Compound & Space group & System & lab value & Method & Remark & Result \\
\hline
Sc$_{2}$Si$_{3}$Ge$_{3}$ & #12 & - & - & PET-OMat-S (machine-learned potential) & - & atomic volume 17.8 Å³/atom \\
CoNi & P-6m2 & - & Co0.5Ni0.5 (alloy, Fm-3m): saturation moment per atom 1.14 μB & vdW-DF2 & - & magnetic moment per atom 1.14 μB per atom \\
Ga$_{2}$In$_{3}$Te$_{5}$ & #139 & (110)-oriented surface, slab thickness = 9.1 Å & - & DFT-PBEsol & - & surface energy γ 0.28 J m⁻² \\
3R β-CuCNS & R3m & Ru substituting for Cu, 1 in 8 & - & DFT-HSE06 & doubtful: it includes the strain energy of another functional's geometry & substitution energy 1.91 eV \\